formula	symmetry	case	method	remark	result
MoFe2B4	Immm	(001) surface, 18.8 Å film	PBEsol	-	electronic density of states near the Fermi level (within about 0.2 eV) 0.514 states/eV per atom; spin polarization ratio near the Fermi energy -54.55 %; maximum local spin moment 1.634 μ_B
Cu1 Ga2 Ti6	No. 189	-	r2SCAN	-	electronic density of states near the Fermi level (within about 0.2 eV) 0.964 states/eV per atom
Cr8 Ru5	-	film, in (10-11) orientation,, about 8 Å thick, with Fe for the outermost Cr	r2SCAN	doubtful	electronic density of states near the Fermi level (within about 0.2 eV) 1.005 states/eV per atom; spin polarization ratio near the Fermi energy -10.40 %; maximum local spin moment 3.238 μ_B
Ag1 Al1 Sr2	No. 11	-	PBEsol	-	electronic density of states near the Fermi level (within about 0.2 eV) 0.759 states/eV per atom; Voigt–Reuss–Hill shear modulus 9.87 GPa; Hill-averaged Young's modulus 26.68 GPa; ν_H 0.351; isotropic aggregate V_P 3.248 km/s; polycrystalline shear wave velocity 1.556 km/s
(11-20) Ce1 Ga2 surface	No. 191	6.3 Å film	HSE06	-	electronic density of states near the Fermi level (within about 0.2 eV) 0.627 states/eV per atom; spin polarization ratio near the Fermi energy 13.12 %; maximum local spin moment 1.071 μ_B
(100) Co2 Ti2 Y1 surface	No. 139	8.2 Å film	HSE06	-	electronic density of states near the Fermi level (within about 0.2 eV) 0.727 states/eV per atom
AuAsTe	Pnma	(001) surface, 8.6 Å film	mBEEF	-	electronic density of states near the Fermi level (within about 0.2 eV) 0.595 states/eV per atom
(100) Ni7 Zn3 surface	No. 12	12.4 Å film	PBEsol	-	electronic density of states near the Fermi level (within about 0.2 eV) 1.101 states/eV per atom; spin polarization ratio near the Fermi energy -39.72 %; maximum local spin moment 0.443 μ_B
Be2 Re1	-	film, in (10-10) orientation,, about 11 Å thick, with Hf for the outermost Be	MS-PBEl	-	electronic density of states near the Fermi level (within about 0.2 eV) 0.485 states/eV per atom
(010) As3 Fe2 Ti4 surface	No. 38	22.1 Å film	SOGGA	doubtful	electronic density of states near the Fermi level (within about 0.2 eV) 0.808 states/eV per atom; spin polarization ratio near the Fermi energy -22.07 %; maximum local spin moment 2.584 μ_B
(10-10) Al1 Hf1 Ni1 Pd1 surface	No. 186	10.8 Å film	HSE06	-	electronic density of states near the Fermi level (within about 0.2 eV) 0.358 states/eV per atom
(11-20) Co2 Ni5 Pd1 surface	No. 160	5.0 Å film	PBEsol	-	electronic density of states near the Fermi level (within about 0.2 eV) 1.653 states/eV per atom; spin polarization ratio near the Fermi energy -78.56 %; maximum local spin moment 1.964 μ_B
(110) Ag3 Ba1 Y2 surface	No. 123	10.5 Å film	r2SCAN+rVV10	-	electronic density of states near the Fermi level (within about 0.2 eV) 0.821 states/eV per atom
BaCd	Pm-3m	(110) surface, 5.9 Å film	HSE06	-	electronic density of states near the Fermi level (within about 0.2 eV) 0.771 states/eV per atom
Ga2 Ge4 La3	-	film, in (001) orientation,, about 8 Å thick (on the ordered crystal's own axes), with Zn for the outermost Ga	optB88-vdW	-	electronic density of states near the Fermi level (within about 0.2 eV) 0.428 states/eV per atom
(100) In2 Sn2 Sr3 surface	No. 71	11.4 Å film	HSE06	-	electronic density of states near the Fermi level (within about 0.2 eV) 0.638 states/eV per atom
(110) Al2 Ba1 Pd1 Pt1 surface	No. 67	6.7 Å film	r2SCAN+SOC	doubtful	electronic density of states near the Fermi level (within about 0.2 eV) 0.473 states/eV per atom
(100) C2 Ca1 Rh1 Ru1 surface	No. 119	7.4 Å film	r2SCAN+SOC	-	electronic density of states near the Fermi level (within about 0.2 eV) 0.292 states/eV per atom
Ti3 W4	-	film, in (0001) orientation,, about 13 Å thick ({111} on the underlying cubic axes), with Ta for the outermost W	PBEsol	-	electronic density of states near the Fermi level (within about 0.2 eV) 1.375 states/eV per atom
(11-20) Mg1 Ti5 surface	No. 187	7.3 Å film	PBEsol	-	electronic density of states near the Fermi level (within about 0.2 eV) 1.259 states/eV per atom
Mn5 Ti4 W1	No. 123	-	r2SCAN	doubtful	electronic density of states near the Fermi level (within about 0.2 eV) 0.639 states/eV per atom; spin polarization ratio near the Fermi energy -60.49 %; maximum local spin moment 1.623 μ_B
Ta5Fe	P4/mmm	(101) surface, 12.1 Å film	AM05	-	electronic density of states near the Fermi level (within about 0.2 eV) 0.968 states/eV per atom; spin polarization ratio near the Fermi energy 1.07 %; maximum local spin moment 0.572 μ_B
(110) Co4 Ni1 Ru1 surface	No. 38	5.3 Å film	PBEsol	-	electronic density of states near the Fermi level (within about 0.2 eV) 1.502 states/eV per atom; spin polarization ratio near the Fermi energy -32.31 %; maximum local spin moment 1.850 μ_B
(101) Ga2 In1 Te4 surface	No. 121	16.3 Å film	AM05	-	electronic density of states near the Fermi level (within about 0.2 eV) 0.417 states/eV per atom
(010) Fe1 Ge4 Ni1 Y2 surface	No. 38	10.2 Å film	r2SCAN	-	electronic density of states near the Fermi level (within about 0.2 eV) 0.541 states/eV per atom; spin polarization ratio near the Fermi energy -1.17 %; maximum local spin moment 2.833 μ_B
Hf1 Se6 Sn1 Ta1	No. 8	ultrathin sheet, 2 layers	rVV10	-	electronic density of states near the Fermi level (within about 0.2 eV) 0.291 states/eV per atom
Ti4In3	P63/m	(0001) surface, 11.8 Å film	HSE06	-	electronic density of states near the Fermi level (within about 0.2 eV) 0.611 states/eV per atom
Fe5 Ga1	No. 65	-	PBEsol	-	electronic density of states near the Fermi level (within about 0.2 eV) 0.877 states/eV per atom; spin polarization ratio near the Fermi energy -11.35 %; Voigt–Reuss–Hill shear modulus 76.72 GPa; Hill-averaged Young's modulus 201.9 GPa; maximum local spin moment 2.328 μ_B; ν_H 0.316
(10-10) Ag2 Ca1 Ga1 surface	No. 166	7.8 Å film	LDA	-	electronic density of states near the Fermi level (within about 0.2 eV) 0.567 states/eV per atom
(110) Ir1 Rh4 surface	No. 87	8.5 Å film	LDA	-	electronic density of states near the Fermi level (within about 0.2 eV) 1.471 states/eV per atom
(001) Ba3 Ca4 surface	No. 139	15.5 Å film	r2SCAN	-	electronic density of states near the Fermi level (within about 0.2 eV) 1.424 states/eV per atom
(101) Ca3 Y1 surface	No. 129	11.1 Å film	v2-sregTM	-	electronic density of states near the Fermi level (within about 0.2 eV) 1.467 states/eV per atom